When carbon at the Σ5 (001) twist grain boundary in face-centered cubic rhodium (solute coverage of one atom per 0.72 nm²) is calculated with RPBE (remark: the same calculation in r2SCAN missed its lab check), the segregation energy from an interstitial site in bulk Rh (negative if bound) (most stable site) is -0.46 eV.